Relaxed structures from a DFT study of Na on Ga's site at the threading edge (a-type) dislocation in GaN (P63mc)

They can include metastable forms and reference structures, such as a clean host or a free molecule. Learned potentials proposed many of the starting structures, and made any amorphous part.

The defect in the dipole's cell (Ga339N340Na, charge -1, net moment 1 μB), relaxed in r2SCAN:
680
Lattice="27.1075 0 -0.0001 1.6682 27.6389 -0.0003 0 0 10.3674" pbc="T T T"
Ga 19.457 0.185 0.004
Ga 22.814 0.195 0.003
Ga 16.063 0.334 0.004
Ga 26.218 0.364 0.005
Ga 2.519 0.545 0.004
Ga 12.67 0.523 0.002
Ga 5.917 0.698 0.003
Ga 9.281 0.692 0.002
Ga 17.824 2.946 0
Ga 21.138 2.899 0
Ga 24.46 2.951 0
Ga 0.727 3.101 0.001
Ga 14.469 3.093 -0.001
Ga 4.144 3.295 0.001
Ga 11.064 3.298 -0.001
Ga 7.607 3.465 0.002
Ga 27.402 8.535 -0.001
Ga 14.948 8.571 -0.001
Ga 3.325 8.743 -0.001
Ga 25.653 16.926 -0.001
Ga 13.763 17.241 -0.001
Ga 4.552 17.349 0
Ga 7.634 17.414 0.001
Ga 10.717 17.375 0.001
Ga 24.034 19.612 0.026
Ga 18.437 19.769 0.006
Ga 26.963 19.886 0
Ga 15.414 19.97 0
Ga 2.929 20.061 0.001
Ga 12.327 20.107 0.001
Ga 6.056 20.157 0.001
Ga 9.199 20.172 0.001
Ga 24.878 22.48 0.046
Ga 17.355 22.617 0.008
Ga 28.185 22.695 0.014
Ga 4.355 22.843 0.001
Ga 14.102 22.79 -0.001
Ga 7.61 22.91 0.001
Ga 10.855 22.891 0
Ga 22.826 25.041 0.019
Ga 19.309 25.23 0.017
Ga 26.276 25.258 0.016
Ga 2.57 25.447 0.004
Ga 15.925 25.398 0.002
Ga 5.932 25.589 0.001
Ga 9.254 25.632 0.001
Ga 12.573 25.563 0
Ga 21.272 19.249 0.113
Ga 20.461 22.535 0.098
N 18.032 8.444 1.948
N 21.16 8.387 1.948
N 24.295 8.42 1.947
N 27.406 8.544 1.947
N 14.941 8.585 1.947
N 3.333 8.761 1.94
N 11.927 8.799 1.938
N 6.155 9.165 1.892
N 9.112 9.189 1.889
N 19.639 11.196 1.938
N 22.703 11.175 1.937
N 16.606 11.335 1.94
N 25.755 11.275 1.938
N 1.651 11.484 1.938
N 13.616 11.546 1.939
N 4.583 11.794 1.925
N 10.685 11.826 1.924
N 7.632 11.93 1.92
N 21.175 13.941 1.924
N 24.205 13.996 1.925
N 18.169 14.075 1.931
N 27.197 14.209 1.934
N 15.194 14.304 1.938
N 3.053 14.482 1.934
N 12.22 14.528 1.936
N 6.094 14.638 1.933
N 9.176 14.652 1.934
N 22.678 16.686 1.907
N 19.704 16.785 1.914
N 25.661 16.907 1.929
N 16.761 17.059 1.934
N 1.513 17.196 1.935
N 13.768 17.26 1.939
N 4.552 17.359 1.94
N 7.636 17.422 1.941
N 10.722 17.388 1.941
N 21.245 19.528 1.903
N 24.082 19.557 1.884
N 18.403 19.803 1.927
N 26.996 19.905 1.933
N 15.397 19.986 1.938
N 2.945 20.066 1.943
N 12.321 20.114 1.945
N 6.062 20.158 1.947
N 9.199 20.174 1.947
N 20.556 22.472 1.93
N 24.984 22.543 1.927
N 19.452 0.164 1.971
N 22.804 0.175 1.97
N 16.062 0.311 1.968
N 26.225 0.346 1.967
N 2.522 0.517 1.967
N 12.672 0.495 1.967
N 5.919 0.678 1.972
N 9.282 0.673 1.972
N 17.822 2.927 1.965
N 21.135 2.884 1.964
N 24.457 2.93 1.965
N 0.731 3.076 1.965
N 14.466 3.07 1.965
N 4.147 3.264 1.97
N 11.065 3.267 1.97
N 7.608 3.456 1.984
N 19.52 5.632 1.958
N 22.773 5.626 1.958
N 16.257 5.715 1.96
N 26.049 5.699 1.96
N 2.271 5.856 1.965
N 12.947 5.877 1.964
N 5.69 6.124 1.977
N 9.539 6.15 1.975
N 17.356 22.601 1.958
N 28.209 22.685 1.964
N 4.364 22.831 1.956
N 14.095 22.781 1.955
N 7.613 22.899 1.956
N 10.852 22.882 1.956
N 22.786 25.011 1.981
N 19.311 25.207 1.976
N 26.3 25.27 1.972
N 2.58 25.425 1.963
N 15.925 25.373 1.964
N 12.573 25.544 1.963
N 5.935 25.569 1.963
N 9.255 25.615 1.964
Na 22.802 21.469 2.351
Ga 22.701 18.53 2.541
Ga 19.474 2.015 2.593
Ga 22.8 2.023 2.593
Ga 16.114 2.147 2.595
Ga 26.179 2.172 2.596
Ga 2.473 2.35 2.598
Ga 12.727 2.335 2.596
Ga 5.903 2.533 2.601
Ga 9.307 2.53 2.6
Ga 21.145 4.726 2.593
Ga 17.871 4.77 2.592
Ga 24.426 4.77 2.593
Ga 0.642 4.905 2.595
Ga 14.563 4.906 2.593
Ga 4.034 5.096 2.6
Ga 11.182 5.105 2.597
Ga 7.602 5.319 2.637
Ga 19.579 7.473 2.593
Ga 22.738 7.467 2.593
Ga 25.893 7.537 2.594
Ga 16.438 7.554 2.594
Ga 1.904 7.677 2.596
Ga 13.342 7.7 2.595
Ga 4.928 7.886 2.597
Ga 10.336 7.908 2.594
Ga 21.167 10.223 2.59
Ga 18.084 10.282 2.592
Ga 24.258 10.257 2.591
Ga 15.044 10.428 2.592
Ga 27.32 10.384 2.592
Ga 3.22 10.6 2.59
Ga 12.052 10.639 2.589
Ga 6.137 10.958 2.59
Ga 9.135 10.976 2.589
Ga 19.642 13.024 2.586
Ga 22.707 13.003 2.583
Ga 25.756 13.109 2.586
Ga 16.62 13.173 2.588
Ga 1.646 13.326 2.588
Ga 13.638 13.39 2.588
Ga 4.61 13.608 2.591
Ga 10.667 13.637 2.591
Ga 7.637 13.729 2.591
Ga 21.178 15.759 2.574
Ga 24.224 15.823 2.571
Ga 18.166 15.906 2.58
Ga 27.208 16.049 2.585
Ga 15.206 16.149 2.586
Ga 3.069 16.313 2.589
Ga 12.213 16.355 2.591
Ga 6.105 16.457 2.592
Ga 9.17 16.47 2.593
Ga 19.774 18.618 2.56
Ga 25.579 18.767 2.566
Ga 16.848 18.905 2.582
Ga 1.445 19.037 2.586
Ga 13.827 19.096 2.589
Ga 4.518 19.189 2.591
Ga 7.631 19.25 2.592
Ga 10.745 19.217 2.591
Ga 18.974 21.581 2.594
Ga 26.56 21.712 2.567
Ga 15.68 21.805 2.584
Ga 2.756 21.889 2.585
Ga 12.446 21.943 2.588
Ga 5.999 21.988 2.589
Ga 9.225 22.005 2.59
Ga 20.99 24.205 2.593
Ga 24.638 24.258 2.582
Ga 17.574 24.425 2.583
Ga 28.027 24.502 2.582
Ga 14.209 24.612 2.588
Ga 4.284 24.66 2.589
Ga 7.601 24.734 2.591
Ga 10.896 24.718 2.59
Ga 22.799 26.889 2.588
Ga 19.392 27.029 2.6
Ga 26.224 27.077 2.597
Ga 15.996 27.207 2.593
Ga 2.52 27.251 2.594
Ga 5.914 27.408 2.594
Ga 12.611 27.387 2.593
Ga 9.265 27.46 2.594
Ga 7.639 8.447 2.72
N 16.447 7.547 4.539
N 19.581 7.471 4.541
N 22.737 7.467 4.54
N 25.887 7.536 4.539
N 1.886 7.669 4.535
N 13.363 7.684 4.534
N 4.895 7.862 4.526
N 10.374 7.879 4.523
N 7.643 8.153 4.513
N 21.166 10.212 4.533
N 24.263 10.245 4.532
N 18.079 10.267 4.534
N 15.037 10.406 4.534
N 27.328 10.368 4.532
N 3.229 10.583 4.53
N 12.044 10.617 4.529
N 6.153 10.914 4.508
N 9.122 10.933 4.506
N 19.632 13.004 4.524
N 22.711 12.984 4.522
N 16.603 13.148 4.528
N 25.769 13.09 4.524
N 1.658 13.312 4.529
N 13.621 13.365 4.531
N 4.626 13.583 4.523
N 10.652 13.612 4.524
N 7.638 13.707 4.52
N 21.169 15.725 4.506
N 24.233 15.794 4.505
N 18.145 15.873 4.516
N 27.199 16.05 4.526
N 15.191 16.122 4.529
N 3.077 16.293 4.53
N 12.201 16.335 4.531
N 6.109 16.442 4.53
N 9.166 16.455 4.531
N 22.662 18.451 4.467
N 19.727 18.551 4.485
N 25.518 18.793 4.516
N 16.844 18.874 4.524
N 1.428 19.022 4.533
N 13.826 19.08 4.536
N 4.513 19.18 4.537
N 7.629 19.243 4.538
N 10.744 19.208 4.538
N 15.709 21.805 4.549
N 2.739 21.896 4.547
N 12.457 21.947 4.547
N 5.995 21.995 4.547
N 9.228 22.011 4.547
N 19.47 2.037 4.559
N 22.805 2.054 4.558
N 16.119 2.159 4.559
N 26.178 2.202 4.558
N 2.475 2.384 4.561
N 12.728 2.36 4.561
N 5.907 2.557 4.57
N 9.307 2.552 4.57
N 21.145 4.739 4.551
N 17.872 4.783 4.552
N 24.425 4.79 4.551
N 0.637 4.928 4.553
N 14.571 4.918 4.553
N 4.031 5.123 4.563
N 11.189 5.127 4.562
N 7.609 5.329 4.596
N 19.035 21.547 4.553
N 26.525 21.72 4.551
N 21.077 24.202 4.573
N 24.593 24.347 4.563
N 17.594 24.442 4.554
N 28.023 24.538 4.552
N 14.216 24.631 4.553
N 4.285 24.684 4.553
N 10.899 24.734 4.553
N 7.604 24.752 4.553
N 22.801 26.941 4.564
N 19.409 27.018 4.569
N 26.219 27.107 4.563
N 16 27.229 4.559
N 2.523 27.286 4.558
N 5.918 27.436 4.56
N 12.611 27.41 4.56
N 9.267 27.482 4.56
N 22.987 21.497 4.944
Ga 23.911 19.714 5.145
Ga 19.457 0.181 5.184
Ga 22.815 0.202 5.185
Ga 16.077 0.311 5.184
Ga 26.218 0.363 5.188
Ga 2.517 0.544 5.186
Ga 12.676 0.516 5.185
Ga 5.917 0.697 5.186
Ga 9.283 0.69 5.186
Ga 17.824 2.944 5.183
Ga 21.137 2.898 5.183
Ga 24.461 2.953 5.184
Ga 0.727 3.101 5.185
Ga 14.473 3.086 5.183
Ga 4.144 3.295 5.185
Ga 11.066 3.295 5.183
Ga 7.608 3.464 5.186
Ga 19.523 5.639 5.181
Ga 22.774 5.635 5.181
Ga 16.264 5.721 5.179
Ga 26.046 5.712 5.18
Ga 2.262 5.869 5.177
Ga 12.957 5.883 5.174
Ga 5.688 6.151 5.174
Ga 9.535 6.176 5.171
Ga 18.035 8.437 5.183
Ga 21.161 8.385 5.182
Ga 24.295 8.418 5.182
Ga 27.402 8.537 5.183
Ga 14.948 8.57 5.183
Ga 3.323 8.745 5.183
Ga 11.937 8.776 5.181
Ga 6.187 9.111 5.163
Ga 9.084 9.133 5.161
Ga 19.637 11.185 5.181
Ga 22.707 11.168 5.18
Ga 16.599 11.317 5.182
Ga 25.762 11.268 5.181
Ga 1.656 11.476 5.18
Ga 13.608 11.523 5.18
Ga 4.601 11.77 5.178
Ga 10.667 11.798 5.177
Ga 7.632 11.908 5.176
Ga 21.178 13.929 5.176
Ga 24.214 13.993 5.175
Ga 18.16 14.055 5.178
Ga 27.197 14.216 5.176
Ga 15.182 14.281 5.179
Ga 3.065 14.467 5.181
Ga 12.205 14.507 5.182
Ga 6.098 14.625 5.182
Ga 9.168 14.637 5.182
Ga 19.702 16.748 5.171
Ga 22.691 16.677 5.161
Ga 16.757 17.038 5.175
Ga 25.622 16.96 5.16
Ga 1.503 17.189 5.18
Ga 13.763 17.242 5.182
Ga 4.547 17.35 5.184
Ga 7.631 17.414 5.184
Ga 10.716 17.376 5.185
Ga 18.437 19.777 5.163
Ga 26.92 19.902 5.171
Ga 15.42 19.972 5.18
Ga 2.91 20.061 5.182
Ga 12.328 20.108 5.184
Ga 6.048 20.157 5.184
Ga 9.196 20.172 5.185
Ga 21.146 22.312 5.202
Ga 24.716 22.495 5.166
Ga 17.454 22.593 5.165
Ga 28.134 22.694 5.165
Ga 4.338 22.841 5.181
Ga 14.123 22.786 5.179
Ga 7.606 22.909 5.183
Ga 10.858 22.89 5.183
Ga 19.37 25.143 5.179
Ga 22.822 25.068 5.178
Ga 26.271 25.255 5.183
Ga 2.565 25.443 5.184
Ga 15.946 25.381 5.181
Ga 5.929 25.587 5.184
Ga 9.255 25.63 5.184
Ga 12.579 25.559 5.183
Ga 21.236 19.304 5.286
N 17.824 2.923 7.148
N 21.135 2.879 7.147
N 24.457 2.928 7.148
N 0.728 3.072 7.149
N 14.47 3.063 7.149
N 19.521 5.63 7.142
N 22.773 5.625 7.142
N 16.259 5.713 7.144
N 26.049 5.698 7.144
N 2.27 5.855 7.148
N 12.949 5.875 7.148
N 18.033 8.444 7.132
N 21.16 8.387 7.131
N 24.295 8.42 7.131
N 27.405 8.545 7.13
N 14.942 8.585 7.131
N 3.332 8.762 7.123
N 11.927 8.798 7.121
N 6.154 9.166 7.076
N 9.112 9.189 7.073
N 19.641 11.199 7.122
N 22.703 11.177 7.121
N 16.607 11.336 7.124
N 25.753 11.279 7.121
N 1.649 11.488 7.121
N 13.616 11.545 7.123
N 4.582 11.795 7.109
N 10.685 11.826 7.108
N 7.631 11.931 7.104
N 21.178 13.949 7.108
N 24.201 14.006 7.109
N 18.172 14.08 7.115
N 27.19 14.216 7.115
N 15.194 14.303 7.121
N 3.051 14.483 7.118
N 12.22 14.528 7.119
N 6.093 14.638 7.117
N 9.175 14.652 7.118
N 22.679 16.714 7.082
N 19.712 16.798 7.099
N 25.644 16.921 7.095
N 16.761 17.056 7.117
N 1.506 17.197 7.12
N 13.769 17.26 7.123
N 4.548 17.359 7.123
N 7.634 17.422 7.125
N 10.722 17.388 7.125
N 21.235 19.588 7.101
N 24.074 19.583 7.07
N 18.391 19.788 7.101
N 26.991 19.903 7.11
N 15.396 19.984 7.122
N 2.942 20.068 7.124
N 12.32 20.114 7.128
N 6.06 20.158 7.129
N 9.198 20.174 7.13
N 20.533 22.477 7.056
N 24.968 22.507 7.128
N 17.357 22.604 7.128
N 28.224 22.7 7.121
N 4.367 22.834 7.135
N 14.096 22.782 7.135
N 7.613 22.9 7.138
N 10.853 22.883 7.138
N 26.287 25.237 7.149
N 2.58 25.425 7.145
N 15.931 25.368 7.146
N 12.574 25.543 7.146
N 5.936 25.57 7.146
N 9.256 25.615 7.147
N 19.455 0.154 7.155
N 22.806 0.168 7.155
N 16.072 0.292 7.15
N 26.22 0.334 7.151
N 2.521 0.516 7.15
N 12.674 0.492 7.15
N 5.919 0.678 7.155
N 9.282 0.672 7.155
N 4.146 3.263 7.154
N 11.066 3.266 7.153
N 7.609 3.456 7.167
N 5.689 6.124 7.16
N 9.54 6.149 7.158
N 22.799 25.008 7.164
N 19.338 25.152 7.15
Ga 22.652 18.523 7.74
Ga 19.766 18.628 7.747
Ga 18.91 21.558 7.718
Ga 19.473 2.01 7.777
Ga 22.802 2.02 7.778
Ga 16.118 2.138 7.776
Ga 26.176 2.166 7.78
Ga 2.473 2.349 7.782
Ga 12.728 2.333 7.779
Ga 5.903 2.533 7.784
Ga 9.307 2.53 7.783
Ga 21.145 4.723 7.776
Ga 17.871 4.768 7.776
Ga 24.426 4.769 7.777
Ga 0.641 4.903 7.778
Ga 14.565 4.902 7.776
Ga 4.033 5.095 7.784
Ga 11.183 5.104 7.781
Ga 7.602 5.318 7.821
Ga 19.58 7.472 7.777
Ga 22.738 7.466 7.776
Ga 25.892 7.537 7.777
Ga 16.439 7.553 7.777
Ga 1.903 7.677 7.779
Ga 13.343 7.699 7.778
Ga 4.927 7.886 7.78
Ga 10.337 7.908 7.778
Ga 21.168 10.224 7.774
Ga 18.086 10.283 7.776
Ga 24.258 10.258 7.774
Ga 15.045 10.428 7.776
Ga 27.319 10.385 7.775
Ga 3.218 10.601 7.774
Ga 12.052 10.639 7.773
Ga 6.136 10.958 7.774
Ga 9.135 10.976 7.772
Ga 19.645 13.028 7.77
Ga 22.706 13.005 7.768
Ga 25.752 13.113 7.769
Ga 16.622 13.175 7.772
Ga 1.642 13.329 7.771
Ga 13.638 13.389 7.772
Ga 4.608 13.608 7.775
Ga 10.667 13.637 7.775
Ga 7.636 13.729 7.775
Ga 21.181 15.764 7.759
Ga 24.217 15.828 7.759
Ga 18.17 15.91 7.763
Ga 15.205 16.147 7.77
Ga 27.199 16.052 7.766
Ga 3.066 16.312 7.774
Ga 12.212 16.355 7.775
Ga 6.103 16.457 7.776
Ga 9.169 16.47 7.776
Ga 25.617 18.734 7.761
Ga 16.839 18.897 7.767
Ga 1.454 19.033 7.772
Ga 13.824 19.095 7.772
Ga 4.519 19.189 7.774
Ga 7.63 19.25 7.775
Ga 10.744 19.217 7.775
Ga 26.688 21.711 7.769
Ga 15.673 21.803 7.755
Ga 2.774 21.891 7.768
Ga 12.445 21.943 7.769
Ga 6.002 21.988 7.772
Ga 9.225 22.006 7.772
Ga 21.028 24.227 7.785
Ga 24.632 24.295 7.794
Ga 17.57 24.422 7.766
Ga 28.038 24.51 7.776
Ga 14.209 24.612 7.77
Ga 4.287 24.662 7.774
Ga 7.602 24.735 7.774
Ga 10.896 24.718 7.773
Ga 22.802 26.894 7.78
Ga 19.401 27.009 7.768
Ga 26.221 27.064 7.779
Ga 15.997 27.203 7.774
Ga 2.522 27.251 7.779
Ga 5.915 27.409 7.778
Ga 12.611 27.386 7.776
Ga 9.265 27.46 7.777
Ga 7.639 8.448 7.903
Ga 23.746 21.254 7.871
N 22.699 18.434 9.638
N 19.471 2.037 9.742
N 22.804 2.049 9.742
N 16.114 2.172 9.739
N 26.178 2.202 9.74
N 2.475 2.385 9.745
N 12.726 2.365 9.744
N 21.146 4.739 9.734
N 17.873 4.784 9.735
N 24.425 4.788 9.735
N 0.637 4.928 9.736
N 14.57 4.923 9.736
N 4.031 5.123 9.746
N 11.188 5.129 9.745
N 16.447 7.548 9.722
N 19.581 7.471 9.724
N 22.737 7.466 9.724
N 25.886 7.534 9.722
N 1.887 7.668 9.718
N 13.363 7.686 9.717
N 4.896 7.861 9.709
N 10.374 7.88 9.707
N 7.644 8.153 9.696
N 21.166 10.212 9.716
N 24.262 10.243 9.716
N 18.079 10.267 9.717
N 15.038 10.407 9.717
N 27.329 10.365 9.716
N 3.231 10.579 9.713
N 12.044 10.618 9.713
N 6.155 10.912 9.691
N 9.123 10.934 9.69
N 19.633 13.005 9.707
N 22.711 12.983 9.705
N 16.605 13.15 9.711
N 25.773 13.084 9.707
N 1.665 13.302 9.711
N 13.622 13.365 9.714
N 4.629 13.58 9.707
N 10.653 13.612 9.707
N 7.64 13.706 9.703
N 21.174 15.728 9.689
N 24.245 15.786 9.689
N 18.148 15.877 9.698
N 27.219 16.026 9.704
N 15.193 16.124 9.713
N 3.087 16.287 9.712
N 12.202 16.335 9.715
N 6.113 16.44 9.713
N 9.167 16.454 9.714
N 19.734 18.566 9.667
N 25.607 18.726 9.679
N 16.848 18.882 9.71
N 1.463 19.011 9.713
N 13.825 19.079 9.719
N 4.527 19.178 9.72
N 7.634 19.242 9.721
N 10.745 19.207 9.721
N 23.471 21.345 9.708
N 18.933 21.58 9.693
N 26.648 21.707 9.717
N 15.678 21.806 9.724
N 2.772 21.897 9.728
N 12.449 21.946 9.729
N 6.006 21.995 9.73
N 9.229 22.011 9.73
N 21.003 24.243 9.739
N 24.607 24.343 9.744
N 17.569 24.455 9.739
N 28.034 24.537 9.74
N 14.207 24.633 9.736
N 4.291 24.686 9.737
N 10.897 24.735 9.736
N 7.605 24.753 9.737
N 19.393 27.055 9.737
N 26.222 27.106 9.742
N 15.993 27.239 9.74
N 2.525 27.289 9.741
N 5.92 27.438 9.743
N 12.608 27.413 9.743
N 9.266 27.483 9.744
N 5.907 2.558 9.754
N 9.306 2.553 9.753
N 7.608 5.329 9.779
N 22.794 26.923 9.752
Ga 6.188 9.11 10.347
Ga 9.084 9.134 10.345
Ga 19.524 5.639 10.365
Ga 22.774 5.635 10.365
Ga 16.264 5.723 10.363
Ga 26.045 5.711 10.364
Ga 2.262 5.869 10.361
Ga 12.955 5.886 10.358
Ga 5.688 6.15 10.357
Ga 9.534 6.178 10.354
Ga 18.036 8.437 10.366
Ga 21.161 8.385 10.366
Ga 24.295 8.416 10.366
Ga 11.937 8.777 10.365
Ga 19.638 11.186 10.365
Ga 22.707 11.167 10.364
Ga 16.6 11.318 10.365
Ga 25.763 11.264 10.365
Ga 1.659 11.47 10.364
Ga 13.609 11.524 10.364
Ga 4.602 11.768 10.361
Ga 10.667 11.798 10.361
Ga 7.633 11.907 10.36
Ga 21.179 13.93 10.361
Ga 24.218 13.985 10.361
Ga 18.161 14.057 10.362
Ga 27.206 14.202 10.362
Ga 15.183 14.282 10.363
Ga 3.068 14.463 10.364
Ga 12.205 14.507 10.365
Ga 6.1 14.624 10.365
Ga 9.169 14.637 10.365
Ga 19.704 16.75 10.358
Ga 22.703 16.665 10.36
Ga 16.758 17.039 10.362
Ga 1.513 17.18 10.364
